First-principles data

We ran DFT (r2SCAN) on Se<sub>O</sub> in antiperovskite Rb<sub>3</sub>AuO (Pm-3m, #221) (1 out of 7) and found that its substitutional energy is 0.29 eV. We ran SevenNet-0+D3(BJ) (machine-learned potential) on Fe substituting for B in BN (F-43m) (1 in 27) and found that its substitutional energy is 7.58 eV. We ran DFT (LDA) on Br<sub>O</sub> (4-fold site) in tetragonal Ti<sub>4</sub>O<sub>5</sub> (I4/m, #87) (1 out of 20) (remark: doubtful: it includes the strain energy of another functional's geometry) and found that its substitutional energy is 6.25 eV. When O<sub>F</sub> (next to 1 Zn) in tetragonal Fr<sub>2</sub>ZnF<sub>4</sub> (I4/mmm, #139) (1 out of 20) is calculated with DFT (r2SCAN), the substitutional energy is 4.27 eV. When Si<sub>P</sub> (site 4 of 6) in monoclinic Ga<sub>5</sub>Al<sub>3</sub>P<sub>6</sub>As<sub>2</sub> (Cm, #8) (1 out of 12) is calculated with hybrid DFT (HSE06) (remark: doubtful: it includes the strain energy of another functional's geometry), the substitutional energy is 2.24 eV. When Re on the Sn site in Cu3Au-type Pt3Sn (sublattice concentration 1/8) is calculated with DFT (r2SCAN), the substitutional energy is 2.40 eV. When Si<sub>Ga</sub> (site 3 of 4) in rhombohedral Ga<sub>4</sub>AlN<sub>2</sub>P<sub>3</sub> (R3m, #160) (1 out of 12) is calculated with r²SCAN+SOC (remark: doubtful: it includes the strain energy of another functional's geometry), the substitutional energy is 0.57 eV. When Mo<sub>Ti</sub> (site 3 of 4) in monoclinic Ti<sub>4</sub>Nb<sub>3</sub>VN<sub>8</sub> (Cm, #8) (1 out of 12) is calculated with DFT (LDA) (remark: doubtful: it includes the strain energy of another functional's geometry), the substitutional energy is 3.26 eV. When Ir<sub>Ti</sub> in ilmenite-type ZnTiO<sub>3</sub> (R-3, #148) (1 out of 8) is calculated with r²SCAN+D3(BJ)-ATM, the substitutional energy is 8.44 eV. We ran rVV10 on Sb substituting for Mo (next to 4 S and 2 Se) in MoVS3Se (P1) (1 in 4) and found that its substitutional energy is 4.13 eV. When Co<sub>Ru</sub> in cubic RuPdGa<sub>2</sub> (Fm-3m, #225) (1 out of 8) is calculated with DFT-PBEsol, the substitutional energy is 0.44 eV. When Br<sub>Se</sub> in orthorhombic ScAuSnS<sub>2</sub>Se (Cmcm, #63) (1 out of 6) is calculated with r²SCAN+D3(BJ)-ATM (remark: doubtful), the substitutional energy is 0.03 eV. We ran DFT (LDA) on Te<sub>Se</sub> (next to 1 In and 3 Sn) in rhombohedral In<sub>3</sub>Sn<sub>3</sub>Se<sub>8</sub> (R-3m, #166) (1 out of 16) (remark: doubtful: it includes the strain energy of another functional's geometry) and found that its substitutional energy is 0.43 eV. When Al<sub>Pb</sub> (site 3 of 3) in monoclinic Pb<sub>4</sub>Hf<sub>3</sub>TiO<sub>12</sub> (Pm, #6) (1 out of 8) is calculated with hybrid DFT (HSE06), the substitutional energy is -0.78 eV. We ran DFT (r2SCAN) on Ti substituting for Rh in CuRh2Se4 (I41/amd) (1 in 8) and found that its substitutional energy is -2.53 eV. We ran hybrid DFT (HSE06) on Si substituting for Ge in GaGeSb (P-3m1) (1 in 8) and found that its substitutional energy is 0.20 eV.